First-principles data

When NaLiGeF6 (space group P312) is calculated with B3LYP+SOC, the calculated direct gap Eg,dir is 9.136 eV. We ran HSE06 on Sr4Sc4In3Ga (space group I4mm) and found that its maximum zone-centre phonon frequency ω_max of the modelled cell is 234.4 1/cm and its E_mix (ref. SrScIn and SrScGa, both P4/nmm) is 3.815 meV/atom.